| Compound | Symmetry | Case | Theory | Remark | Total-energy difference E − E(ordered C2) [meV per atom] |
|---|---|---|---|---|---|
| ordered Ta₀.₂₅Nb₀.₇₅P | P1 | Cm atomic arrangement | WC | doubtful: it includes the strain energy of another functional's geometry | -0.066 |